amorphous HfO2 with 6.7 OH per nm², reaction O-H* + HfCpCl3 → O-HfCl3* + CpH (HfCpCl3 = trichloro(cyclopentadienyl)hafnium) at a full inhibitor layer of acetylacetone (enol) (bound by Hacac + OH* → C5H7O2* + H2O; 3.3 per nm²), 1.19 nm² cell / optB88-vdW//r²SCAN+rVV10 (remark: not checked against measurements; a surface atom is drawn up, over an unknown barrier; one patch of a glass that a learned potential made) / reaction energy (from the separated reactants to the adsorbed products) 0.08 eV / reaction energy (from the separated reactants to the separated products) 0.64 eV
methylated a-SiO<sub>2</sub> representing SiOCH, with surface densities of 2.8 nm⁻² for Si-CH<sub>3</sub> and 1.4 nm⁻² for OH, reaction CoCp(CO)2 → Co(C5H5)(CO)* + CO (CoCp(CO)2 = dicarbonyl(cyclopentadienyl)cobalt) at a full inhibitor layer of acetic acid (bound by AcOH + OH* → C2H3O2* + H2O; 0.7 per nm²), in-plane cell area 1.45 nm² / HSE06-D3(BJ)//r²SCAN+rVV10 (remark: not checked against measurements; one patch of a glass that a learned potential made; the slab may have a lower form) / reaction energy (from the separated reactants to the adsorbed products) 1.05 eV / reaction energy (from the separated reactants to the separated products) 1.31 eV